When Ca_Ga–Cd_Ga in wurtzite GaN (total magnetization (μB): 1 for q = +1, 0 for q = 0) is calculated with DFT (r2SCAN) (remark: the spin is unsure; may be a broken-symmetry spin state; one charge would lose its carrier to a band; depends on the cell's size), the mass-weighted displacement ΔQ between the charge states (+1/0) is 0.49 amu^½ Å and the largest displacement of an atom between the charge states (+1/0) is 0.04 Å.

When the aqueous cleavage of the Si-Si bond of SiH(OSiH3)(SiH3)-SiH3 (a cluster model of silicon's native oxide) by HF with H3O⁺ (1 M pre-complexed etchant, +3 explicit H2O, direct reaction, no adduct formed) is calculated with PBE0-D3(BJ)/SMD//B3LYP-D4 (remark: this method missed its lab check; the change with temperature is unreliable), the log10 of the Eyring rate per bond in s⁻¹ (80 °C, 1 mol/L of preassociated etchant) is -8.0.

When N on O's site next to Sc on Mg's site in MgO in Fm-3m (in its lowest form at each charge) is calculated with hybrid DFT (HSE06) (remark: not checked against measurements), the change in formation energy at a hydrostatic volume change of -1.5% (charge 0) is 108 meV, the change in formation energy at a hydrostatic volume change of +1.5% (charge 0) is -103 meV, the change in formation energy at -2% biaxial strain in the (001) plane in the most favourable orientation (charge 0) is 205 meV, the change in formation energy at +2% biaxial strain in the (001) plane in the most favourable orientation (charge 0) is -177 meV, the change in formation energy at -1% strain under uniaxial stress along [110] in the most favourable orientation (charge 0) is 45 meV and the change in formation energy at +1% strain under uniaxial stress along [110] in the most favourable orientation (charge 0) is -46 meV.

When CH3CH(CH3)OH adsorbed on CH2CHCH2-precovered Rh(111) with 3.0 CH2CHCH2 per nm² (lateral cell area: 1.01 nm²) is calculated with r2SCAN+rVV10//rev-vdW-DF2 (remark: the same calculation in rev-vdW-DF2 missed its lab check on clean surfaces; the slab's lower magnetic state isn't used; it binds differently on the clean surface), the change in adsorption energy from the clean surface (positive if weaker) is 0.23 eV.

We ran r2SCAN with HSE06 band edges on Co_Mg in ordered Mg0.125Zn0.875Se in F-43m (alloy with an ordered atomic arrangement) (remark: a charge may not be stable; this method missed its lab check) and found that its highest stable charge is 1 e.

When a Ga atom (neighbours O at 1.79, 1.83, 1.89 and 1.94 Å; nearest metal Zn at 2.89 Å; 6.19 Å from the defect) at an O vacancy holding one H (charge 0; as H on metal; the missing O was bonded to 1 Ga and 2 Zn; nearest metals Ga at 1.7 Å, Zn at 2.8 Å, Zn at 2.8 Å, In at 3.0 Å and In at 3.6 Å) in amorphous InGaZnO4 of low density (4.75 g/cm³) is calculated with HSE06 on r2SCAN geometries (remark: not checked against measurements; a learned potential made the glass; this method's Ga and In couplings were 30 to 70% too small in two measured radicals; the isotropic part lacks core polarization; this form is never the stable one in HSE06), the isotropic ⁶⁹Ga hyperfine coupling is 82.1 MHz, the principal ⁶⁹Ga hyperfine value (smallest in size) is 78.9 MHz, the principal ⁶⁹Ga hyperfine value (middle in size) is 79.7 MHz and the principal ⁶⁹Ga hyperfine value (largest in size) is 87.5 MHz.

When a zero-bias MIM junction of FE Hf0.5Zr0.5O2(001) (Pca2_1) with W(110) on both sides (film 8 cation planes thick, ordered alloy, bcc W coherently strained to the film, abrupt single-domain model, polarization relative to cubic fluorite, V for every outermost cation and 1/2 O added per outermost cation at the top interface, polarized away from the top interface) is calculated with HSE06 band edges on the r2SCAN+rVV10 line-up (remark: this method missed its lab check; sensitive to spin), the electron barrier (interface that the polarization points away from) is 2.47 eV, the electron barrier (interface that the polarization points toward) is 2.45 eV, the hole barrier (interface that the polarization points away from) is 3.34 eV and the hole barrier (interface that the polarization points toward) is 3.35 eV.

We ran optB88-vdW//rev-vdW-DF2 on the reaction 3 WO2Cl2(g) + 4 CO(g) → W(s) + 2 WOCl3(g) + 4 CO2(g) (remark: this method missed its lab check, putting depositions too far uphill) and found that its electronic reaction energy is -0.75 eV, its reaction free energy with each gas at 1 bar (200 °C) is 0.38 eV, its reaction free energy with each gas at 1 bar (300 °C) is 0.56 eV and its reaction free energy with each gas at 1 bar (400 °C) is 0.73 eV.

We ran PBEsol on rescaled r2SCAN geometries on the pair of substitutional Ga on the Si site and off-centre substitutional O on the Ni site in NiSi in Pnma (MnP-type, 96-site supercell, pair separation 2.03 Å, lattice-site separation 2.31 Å, no common host neighbors, O coordinated by 2 Si) (remark: not checked against measurements; may include binding to the vacancy beside O) and found that its binding energy (positive if they attract) is 0.096 eV.

When the band of the skeletal bend at W bonded to five F and three Ru (mixed with the Ru-F stretch of F bonded to Ru and W; the higher in wavenumber of 2 such; one mode per cell) at the reacting site after the step WF6 → WF5* + F* on bare Ru(0001) (1.0 nm² cell) is calculated with rev-vdW-DF2 (remark: not checked against measurements; the product may have lower forms), the infrared intensity (per cell, field normal to the surface) is 0.0 km/mol.

When Sc_Si–H_i in 4H-SiC in P63mc (quasi-cubic (k) Si site, total magnetic moment 1 μB for q = -1 and 0 μB for q = -2, metastable configuration for q = -1) is calculated with hybrid DFT (HSE06) (remark: one charge is never the lowest (negative U); such energies were too low in their lab check), the vertical emission energy if radiative (electron capture at charge -1) is 1.14 eV, the vertical photoionization energy (electron release from charge -2) is 2.26 eV, the vertical emission energy if radiative (hole capture at charge -2) is 0.88 eV and the vertical photoionization energy (hole release from charge -1) is 2.00 eV.

When an In atom (with a share of the trapped electrons; neighbours O at 2.10, 2.16, 2.18 and 2.20 Å; nearest metal Zn at 3.10 Å; 1.94 Å from the defect) at an O vacancy (charge 0; the missing O was bonded to 3 In and 1 Zn; nearest metals Zn at 1.9 Å, In at 1.9 Å, In at 2.1 Å, In at 2.3 Å and Ga at 3.3 Å) in a-InGaZnO (In:Ga:Zn = 2:1:3) is calculated with DFT (r2SCAN) (remark: not checked against measurements; a learned potential made the glass; with the core hole its sign may differ), the initial-state In 1s binding-energy shift (relative to its element's mean in the defect-free film) is 0.24 eV and the initial-state In 1s binding-energy shift (relative to the same atom without the defect) is 0.35 eV.

We ran HSE06 on r2SCAN geometries on an In atom (bonded to 6 O; to 5 O without the defect; 3.68 Å from the defect) at an O vacancy holding one H (charge -1; as H on metal; the missing O was bonded to 3 In and 1 Ga; nearest metals Ga at 1.7 Å, In at 1.9 Å, In at 2.4 Å, In at 2.5 Å and In at 3.6 Å) in a-In-Ga-O (cation ratio In:Ga = 3:1) (remark: such values missed their lab check, which had only other elements; a learned potential made the glass; it may ionize in a larger cell; metals trap two of the electrons, and in HSE06 such forms are almost never as stable as charge +1) and found that its quadrupole coupling C_Q of ¹¹⁵In is 290 MHz.

When O_P–V_In in zinc-blende InP in F-43m (charge -1, spin 1/2, about Cs symmetry, nucleus: P with 3 In at 2.55 Å, with the most spin) is calculated with PBEsol on HSE06 geometries (remark: the isotropic part lacks core polarization; in a test radical the isotropic part was over 25% off the all-electron value), the isotropic ³¹P hyperfine coupling a is 231 MHz and the axial ³¹P hyperfine coupling b (A∥ = a + 2b) is 183 MHz.

When a Ga atom (bonded to 5 O; to 4 O without the defect; 3.28 Å from the defect) at an O vacancy (charge 0; the missing O was bonded to 1 Ga and 3 Zn; nearest metals Zn at 1.7 Å, Zn at 1.7 Å, Zn at 1.9 Å, Ga at 2.1 Å and Ga at 3.3 Å) in a-InGaZnO (In:Ga:Zn = 1:3:6) is calculated with DFT (r2SCAN) (remark: such values missed their lab check; a learned potential made the glass), the quadrupole coupling C_Q of ⁷¹Ga is -27.0 MHz and the field-gradient asymmetry η is 0.56.

When C-doped AlSb (F-43m, 5.4×10²⁰ cm⁻³, 3.12% of Sb sites substituted) (non-SOC calculation, ordered array of charge-neutral dopants, undoped r2SCAN+rVV10 cell parameters) is calculated with HSE06 on r2SCAN geometries (remark: not checked against measurements), the shift on doping of the lowest level into which the conduction band edge splits is -0.037 eV, the spectral weight of the lowest level into which the conduction band edge splits is 54 %, the shift on doping of the second-lowest level into which the conduction band edge splits is 0.073 eV and the spectral weight of the second-lowest level into which the conduction band edge splits is 37 %.

We ran hybrid DFT (HSE06) on Ni on Nb's site in ferroelectric LiNbO3 in R3c (with the pure elements as reservoirs) (remark: a hybrid suits this metal reservoir poorly; not checked against measurements) and found that its formation energy with Fermi level in mid gap is 7.83 eV, its most stable charge with Fermi level in mid gap is -3 e, its formation energy with Fermi level at valence band top (charge +2) is 7.04 eV, its formation energy with Fermi level at valence band top (charge +1) is 8.43 eV and its formation energy with Fermi level at valence band top (charge -3) is 15.53 eV.

We ran rev-vdW-DF2 on the band of the antisymmetric C-H stretch of CH3 bonded to N (the higher in wavenumber of 2 such; 3 modes per cell) at the reacting site after the step O-SiMe3* + ZrCp(NMe2)3 → O-Zr(C5H5)(NMe2)2* + SiMe3(NMe2) (earlier: SiMe3(NMe2) binds at O-H and loses NMe2 as HNMe2) on α-cristobalite SiO2(101) with a single-silanol density of 4.9 nm⁻² (A_cell = 1.6 nm²) (remark: such values missed their lab check in r2SCAN+rVV10; the product may have lower forms) and found that its harmonic wavenumber (intensity-weighted mean) is 3026 cm-1.

We ran HISS on an O vacancy near the SiO2/Al0.25Ga0.75N interface, polar faces of Al0.25Ga0.75N (5.6 Å inside a-SiO2, from interface 1, the metal face (0001) of Al0.25Ga0.75N against SiO2, at a 2-fold Si-coordinated site) (remark: one site in one model; not converged with the cell's size; the same calculation in HSE06 missed its lab check) and found that its effective correlation energy U (charge +1) is -0.04 eV.

We ran DFT (r2SCAN) on an N dangling bond back-bonded to two Si with H added, near the interface of Si3N4 with the polar faces of GaN (Si3N4/GaN interface #1 (Ga-polar, (0001)), 3.3 Å on the amorphous Si3N4 side) (remark: one site in one model; the defect moves or rebonds away from this site; a lower structure may be missing; not checked against measurements) and found that its binding energy (positive if bound) relative to a free H atom (Fermi level at mid-gap of GaN) is 4.60 eV and its binding energy (positive if bound) relative to a free H atom (Fermi level at the CBM of GaN) is 3.42 eV.

When Y–O bond cleavage in YCl2(H2O)-OY(OH)2(H2O) (a cluster model of Y2O3) by HF in aqueous solution (extra explicit waters: 3, etchant: 1 M, path: new group binds to the metal first) is calculated with ωB97M-V/SMD//B3LYP-D4 (remark: this method missed its lab check; the change with temperature is unreliable; another path, with a much lower barrier, may be taken instead; the metal has fewer neighbors than in many solids, so may react far more easily than its film; the metal may hold too few waters; ωB97M-V's barriers on metals are below measured ones; forms with a further bridge, which can be much lower, were left out), the Gibbs energy barrier at 80 °C (largest rise from the reactants or any minimum reached first) is 56.1 kJ/mol and the log10 of the Eyring rate per bond in s⁻¹ (80 °C, 1 mol/L of etchant) is 4.6.

We ran PBEsol on HSE06 geometries on vanadium substituting for aluminum in alpha-Al2O3 in R-3c (charge +1, spin 1/2, about C1 symmetry, nucleus: Al with 6 O at 1.84 to 1.98 Å, 3.55 Å from the atom with the most spin) and found that its quadrupole coupling eQVzz/h of ²⁷Al is 2.35 MHz and its net spin on the atom (in its Voronoi cell) is 0.004 electrons.

When AlH(CH3)2(a) → Al(CH3)2(a) + H(a) on RuAl(110)-Al/Ru is calculated with harmonic transition-state theory on rev-vdW-DF2 (remark: this method missed its lab check on barriers; it probably has a faster way to split), the log10 of the forward rate constant in s⁻¹ (200 °C) is 11.8, the log10 of the forward rate constant in s⁻¹ (300 °C) is 12.3, the log10 of the forward rate constant in s⁻¹ (400 °C) is 12.6, the log10 of the backward rate constant in s⁻¹ (300 °C, per site at unit coverages) is 11.1 and the log10 of the reaction probability per collision from the gas (300 °C) is 0.0.

We ran PBEsol on r2SCAN+rVV10 geometries on an anatase-type TiO2–SnO2 superlattice with (001) stacking (5/1 cation-plane stacking, zero stress, I-4m2, ideal anatase axes a ≤ b) (remark: this method missed its lab check) and found that its optical permittivity along a is 6.36, its optical permittivity along b is 6.36 and its optical permittivity along c is 5.82.

We ran DFT (r2SCAN) on an O atom (bonded to 1 In and 2 Ga; to 1 In and 3 Ga without the defect; 3.85 Å from the defect) at interstitial H (charge -1; as a hydroxyl; nearest metals In at 2.6 Å, In at 2.6 Å, In at 2.7 Å, Ga at 3.1 Å and In at 3.1 Å) in a-InGaZnO (In:Ga:Zn = 4:1:1) (remark: not checked against measurements; a learned potential made the glass; metals trap two of the electrons, and in HSE06 such forms are almost never as stable as charge +1; includes a lasting rearrangement of the glass; without the cell's charged background, about 0.2 eV higher per unit of positive charge; with the core hole its sign may differ) and found that its initial-state O 1s binding-energy shift (relative to its element's mean in the defect-free film) is 0.35 eV and its initial-state O 1s binding-energy shift (relative to the same atom without the defect) is -0.45 eV.

We ran hybrid DFT (HSE06) on Ge_La–Y_La in hexagonal La2O3 in P-3m1 (charge 0, spin 1/2, about Cs symmetry, nucleus: O with 1 Ge at 1.93 Å and 3 La at 2.51 to 2.53 Å, 1.93 Å from the atom with the most spin, mean of 2 alike) (remark: this charge is never the stable one) and found that its net p spin on the atom (in its PAW sphere) is 0.100 electrons.

When tetragonal (P42/nmc) Hf0.25Zr0.75O2 with La on 12.5% of the cation sites and compensating vacancies on 3.12% of the O sites (stress-free, one quasi-random Zr21Hf7La4O62 cell) is calculated with hybrid DFT (HSE06) (remark: not checked against measurements; the tetragonal cell is distorted, and is tetragonal only on average), the shortest edge of the pseudocubic cell is 5.166 Å, the middle edge of the pseudocubic cell is 5.180 Å and the longest edge of the pseudocubic cell is 5.184 Å.

When atomic H on the (211) facet of Ir precovered with 2.2 MeCp ligands per square nanometre (lateral cell area: 1.82 nm²) is calculated with rev-vdW-DF2 (remark: this method missed its lab check on clean surfaces; the clean surface's cell may differ in width), the change in adsorption energy from the clean surface (positive if weaker) is 0.20 eV.

When a complex of substitutional Si_B and a neighboring H adatom in an isolated h-BN monolayer is calculated with r2SCAN+rVV10 (remark: depends on the cell's size; not checked against measurements), the binding energy (positive if they attract) (between neutral defects) is 4.02 eV.

When a surface Mo atom (bonded to 10 Mo, and to N and Si of the adsorbate; 0.2 Å above the adsorbate-free surface's top heavy atom; one of 2 alike) beside intact adsorbed SiH2(NHtBu)2 on bare Mo(110) (coverage 0.65 per nm²) is calculated with r2SCAN ΔSCF on r2SCAN+rVV10 geometries (remark: its lab check passed, but had no case like this; at best metastable, as a reacted form is lower), the core-level Mo 3d5/2 binding energy (from the Fermi level, calibrated to one measured line) is 227.83 eV, the core-level Mo 3d5/2 binding-energy shift (relative to the substrate's own line) is -0.06 eV, the initial-state part of the Mo 3d5/2 shift (relative to the substrate's own line) is 0.10 eV and the final-state (screening) part of the Mo 3d5/2 shift (relative to the substrate's own line) is -0.16 eV.

We ran r2SCAN+rVV10 on the removal of one surface atom as NH3(g) on β-Si3N4(0001) with 6.0 OH and 6.0 NH per nm², after adsorbing 2.7 HF per nm² (1.50 nm² cell) (remark: not checked against measurements; a rebuilt layer, which a real surface needn't reach; an upper bound; the starting surface has a lower form) and found that its removal energy (at the easiest site found, with any ligands taken from the surface) is 0.61 eV.

We ran PW6B95-D3(BJ)//ωB97X-D3(BJ) on the reaction of B(CH3)3 with CH3OH to form B(CH3)2(OCH3) and CH4 in the gas phase (remark: the same calculation in ωB97M-V missed its lab check on activation energies) and found that its activation enthalpy at 298 K (from separated reactants, singlet path) is 77.8 kJ/mol.